According to RPBE on r2SCAN geometries, dissolved Li in TaN (P-6m2) (rich limits set by the pure elements or spontaneous vacancies, ignoring other compounds) (remark: the same calculation in r2SCAN missed its lab check; a structure wasn't relaxed in its final electronic state; this route is in doubt) has a Q (V_Ta mechanism, equilibrium, Ta-rich, from the most stable site) of 4.96 eV and an equilibrium Ea for Ta-vacancy-assisted diffusion from the ground-state site, N-rich of 3.07 eV.
At the r2SCAN meta-GGA level, dissolved Hf in ditantalum nitride (P-31m, No. 162) (rich limits from the elemental reference phases or the onset of spontaneous vacancy formation, neglecting secondary compound phases) (remark: this method missed its lab check) shows a Q (V_Ta mechanism, equilibrium, Ta-rich, from the most stable site) of 6.24 eV and an equilibrium Ea for Ta-vacancy-assisted diffusion from the ground-state site, N-rich of 4.69 eV.